Computed values

Q: What does r2SCAN+DMFT on the frontier bands at 600 K give for VMg4O5 in R-3m, rhombohedral (bands: r2scan, kelvin: 600)?
A: The single-axis instantaneous local moment (frontier-band DMFT) is 2.97 μB.

Q: What does r2SCAN+DMFT on the frontier bands at 600 K give for GdTiO3 in Pnma (bands: r2scan, kelvin: 600)?
A: The single-axis instantaneous local moment (frontier-band DMFT) is 1 μB.

Q: What does r2SCAN+DMFT on the frontier bands at 600 K give for V2SrO5 in Pmmn, orthorhombic?
A: The single-axis instantaneous local moment (frontier-band DMFT) is 0.99 μB.

Q: What does r2SCAN+DMFT on the frontier bands at 600 K give for VHoO3 in Pnma, orthorhombic (remark: 4f moments left out)?
A: The single-axis instantaneous local moment (frontier-band DMFT) is 1.99 μB.